DFT results

| Formula | Symmetry | Functional | net magnetization [Bohr magnetons per atom] |
|---|---|---|---|
| Co3Ni2Cu | C2/m | r2SCAN meta-GGA | 1.1 |